Compound  Symmetry  measured  Functional  Remark  Result
orthorhombic Fe2PtNi9  Cmmm  -  EAM (force field)  -  Hill shear modulus 72.40 GPa; Hill Young's modulus E_H 191.4 GPa; Poisson's ratio from the Hill-averaged bulk and shear moduli 0.322; isotropic aggregate V_P 5.151 km s⁻¹; speed of sound (shear waves, polycrystal) 2.638 km s⁻¹; Debye temperature from elastic constants 394.3 K
tetragonal CSe2  P4_2/mnm  -  PET-OMAD-S+D3(BJ) (machine-learned potential)  -  Hill shear modulus 7.92 GPa; Hill Young's modulus E_H 19.34 GPa; elastic stiffness constant C11 26.52 GPa; elastic stiffness constant C12 23.85 GPa; elastic stiffness constant C13 0.30 GPa; elastic stiffness constant C33 16.00 GPa
tetragonal Ba4As2O  I4mm  -  PBEsol  -  Hill shear modulus 17.56 GPa; Hill Young's modulus E_H 46.02 GPa; elastic stiffness constant C11 70.02 GPa; elastic stiffness constant C12 25.53 GPa; elastic stiffness constant C13 26.03 GPa
monoclinic Cs2HfF4Cl2  C2/m  -  LDA  doubtful: it relaxed to a cell whose proportions differ from the given one's by over 8%  Hill shear modulus 6.65 GPa; Hill Young's modulus E_H 18.05 GPa; Poisson's ratio from the Hill-averaged bulk and shear moduli 0.356; isotropic aggregate V_P 2.436 km s⁻¹; speed of sound (shear waves, polycrystal) 1.151 km s⁻¹; Debye temperature from elastic constants 138.2 K
Sr3Mn2O5  Immm  -  MACE-MPA-0 (machine-learned potential)  -  Hill shear modulus 44.70 GPa; Hill Young's modulus E_H 111.3 GPa; Poisson's ratio from the Hill-averaged bulk and shear moduli 0.245; isotropic aggregate V_P 5.220 km s⁻¹; speed of sound (shear waves, polycrystal) 3.033 km s⁻¹; Debye temperature from elastic constants 402.1 K
rhombohedral Li2CaMgI6  R3  -  PBEsol  -  Hill shear modulus 10.74 GPa; Hill Young's modulus E_H 27.71 GPa; elastic stiffness constant C11 34.54 GPa; elastic stiffness constant C12 14.23 GPa; elastic stiffness constant C13 15.57 GPa
triclinic C20H13Br2Sb  P-1  -  PET-OMat-S+D3(BJ) (machine-learned potential)  doubtful: it relaxed to a cell whose proportions differ from the given one's by over 8%  Hill shear modulus 5.84 GPa; Hill Young's modulus E_H 14.82 GPa; Poisson's ratio from the Hill-averaged bulk and shear moduli 0.269
tetragonal Co6InSb  P4/mmm  -  PET-OMat-S (machine-learned potential)  -  Hill shear modulus 45.24 GPa; Hill Young's modulus E_H 123.0 GPa; elastic stiffness constant C11 174.9 GPa; elastic stiffness constant C12 136.8 GPa; elastic stiffness constant C13 130.3 GPa; elastic stiffness constant C33 172.3 GPa
trigonal ordered Hf0.25Zr0.75Sb0.5P0.5  P3m1  -  PET-OMAD-S (machine-learned potential)  -  Hill shear modulus 69.61 GPa; Hill Young's modulus E_H 174.5 GPa; elastic stiffness constant C11 175.2 GPa; elastic stiffness constant C12 73.38 GPa; elastic stiffness constant C13 93.81 GPa; elastic stiffness constant C33 196.2 GPa
monoclinic NbO2  C2/m  NbO2 (tetragonal, I41/a): shear modulus 97.7 GPa (298 K, Hill average from single-crystal constants, ultrasonic pulse), Poisson's ratio 0.319 (296 K, Hill average from single-crystal constants, ultrasonic pulse), longitudinal speed of sound 7.832 km/s (296 K, Hill average from single-crystal constants, ultrasonic pulse), transverse speed of sound 4.069 km/s (298 K, Hill average from single-crystal constants, ultrasonic pulse)  MACE-MPA-0 (machine-learned potential)  -  Hill shear modulus 40.31 GPa; Hill Young's modulus E_H 111.8 GPa; total energy with respect to the I41/a structure 35.49 meV atom⁻¹; Poisson's ratio from the Hill-averaged bulk and shear moduli 0.386; isotropic aggregate V_P 6.642 km s⁻¹; speed of sound (shear waves, polycrystal) 2.862 km s⁻¹
rhombohedral FeCu2Au  R-3m  -  PET-OMat-S (machine-learned potential)  -  Hill shear modulus 33.51 GPa; Hill Young's modulus E_H 93.19 GPa; elastic stiffness constant C11 193.5 GPa; elastic stiffness constant C12 134.2 GPa; elastic stiffness constant C13 101.3 GPa; elastic stiffness constant C33 216.5 GPa
rhombohedral SrMgNi4Sn2  R-3m  -  SevenNet-l3i5 (machine-learned potential)  -  Hill shear modulus 24.57 GPa; Hill Young's modulus E_H 66.54 GPa; elastic stiffness constant C11 138.5 GPa; elastic stiffness constant C12 87.67 GPa; elastic stiffness constant C13 46.61 GPa; elastic stiffness constant C33 86.04 GPa
orthorhombic Ti3WAlCo  Amm2  -  PET-OMat-S (machine-learned potential)  -  Hill shear modulus 60.38 GPa; Hill Young's modulus E_H 158.2 GPa; Poisson's ratio from the Hill-averaged bulk and shear moduli 0.310; isotropic aggregate V_P 5.404 km s⁻¹; speed of sound (shear waves, polycrystal) 2.836 km s⁻¹; Debye temperature from elastic constants 380.9 K
Nb5Mn4Co  P4/mmm  -  PET-OMat-S (machine-learned potential)  -  Hill shear modulus 73.78 GPa; Hill Young's modulus E_H 196.7 GPa; elastic stiffness constant C11 332.9 GPa; elastic stiffness constant C12 119.6 GPa; elastic stiffness constant C13 139.1 GPa; elastic stiffness constant C33 307.8 GPa
orthorhombic TaAu2  Immm  -  PET-OMat-S (machine-learned potential)  -  Hill shear modulus 50.15 GPa; Hill Young's modulus E_H 138.1 GPa; Poisson's ratio from the Hill-averaged bulk and shear moduli 0.377; isotropic aggregate V_P 3.736 km s⁻¹; speed of sound (shear waves, polycrystal) 1.659 km s⁻¹; Debye temperature from elastic constants 214.8 K
tetragonal CrAu2  I4/mmm  -  MACE-MPA-0 (machine-learned potential)  -  Hill shear modulus 37.08 GPa; Hill Young's modulus E_H 100.5 GPa; Poisson's ratio from the Hill-averaged bulk and shear moduli 0.355